Calculated properties

Ca<sub>3</sub>Rh<sub>2</sub>Bi<sub>3</sub> (Cmcm); r2SCAN+rVV10; formation energy -0.71 eV/atom
Cs<sub>2</sub>CaInSb<sub>2</sub> (Ibam); r2SCAN+rVV10; interband ε2 (0.5 eV) 0.17; interband ε2 (0.75 eV) 0.45; interband ε2 (1 eV) 3.9; interband ε2 (1.25 eV) 9.0; interband ε2 (1.5 eV) 4.3; interband ε2 (2 eV) 7.7
Y<sub>2</sub>Ni<sub>2</sub>Pt<sub>5</sub>Al (P4/mbm); r²SCAN; sizes of spin moments (with spin-orbit coupling, Ni) 0.21 μB; net spin moment (with spin-orbit coupling) 0.48 μB per formula unit
Pt<sub>3</sub>CuGa (C2/c); r²SCAN; mean interband ε2 from 800 to 2500 nm 38